Calculated properties

compound; symmetry; system; functional; remark; conduction band minimum below the vacuum level [eV]; experiment
TiWO5; Pmn21; (100) surface, 9.5 Å film; DFT (PBE); -; 5.34; -
monoclinic NbYO4; P2/c; (001)-oriented surface, 5.3 Å slab; DFT (PBE); -; 3.15; -
w-BN; -; (11-20)-oriented surface, 5.1 Å slab; DFT (PBEsol); -; 2.77; BN (cubic, F-43m): electron affinity -0.3 eV
tetragonal AgLi3Cl3Br; I4mm; (100)-oriented surface, 12.9 Å slab; revPBE; -; 2.97; -
rhombohedral Sn2SSe; R-3m; (11-20)-oriented surface, 4.1 Å slab; DFT (PBE); -; 3.59; -
rhombohedral GaInS2; R3m; freestanding sheet, 4L; PBEsol+D3; doubtful; 5.60; -
In5P3Sb2; I-4m2; (100) surface, 6.5 Å film; PBE+D3; -; 4.42; -
monoclinic NbOI2; C2; freestanding sheet, 1 ML; PBE+D3(BJ); -; 4.44; -
4H diamond (C); P63/mmc; (0001)-oriented surface, slab thickness 12.4 Å, H-passivated; r2SCAN meta-GGA; -; 0.42; -
rhombohedral Al2O3; R-3; (11-20)-oriented surface, 9.6 Å slab; DFT (PBE); -; 3.56; Al2O3 (phase not stated): electron affinity 1 eV
β-Si3N4; -; (0001)-oriented surface, 7.3 Å slab; DFT (PBEsol); -; 3.94; Si3N4 (amorphous): electron affinity 2.1 eV
SnO; -; freestanding sheet; r2SCAN meta-GGA; -; 2.27; -
hexagonal SnNaP; P63mc; (11-20)-oriented surface, 3.9 Å slab; r2SCAN meta-GGA; -; 2.98; -
rhombohedral InBP2; R3m; (11-20)-oriented surface, 3.6 Å slab; r2SCAN meta-GGA; -; 4.11; -
Ba5P4; Pnma; (100) surface, 8.3 Å film; DFT (PBE); -; 1.55; -
monoclinic WNbTaSe4S2; Cm; freestanding sheet, 1 ML; PBE+D3(BJ); doubtful; 5.26; -
double perovskite ReSr2LiO6; I4/m; (100)-oriented surface, 11.0 Å slab; DFT (PBE); -; 4.67; -
monoclinic MoWSeTe3; P21/m; freestanding sheet, 1 ML; r2SCAN+rVV10; doubtful; 3.63; -
monoclinic NaSb; P21/c; (001)-oriented surface, 11.0 Å slab; DFT-LDA; -; 2.92; -
trigonal InScYN3; P3m1; (11-20)-oriented surface, 10.1 Å slab; DFT (PBE); -; 2.67; -
Ga2AlAs2Sb; P3m1; (11-20) surface, 8.3 Å film; r2SCAN meta-GGA; -; 3.97; -
rhombohedral InNaSe2; R-3m; (11-20)-oriented surface, 7.9 Å slab; DFT (PBEsol); -; 3.63; -
Bi5SbTe8Se; -; freestanding sheet; r2SCAN meta-GGA; doubtful; 4.49; -
norsethite MgBaC2O6; R-3m; (11-20)-oriented surface, 10.1 Å slab; r2SCAN meta-GGA; -; 2.43; -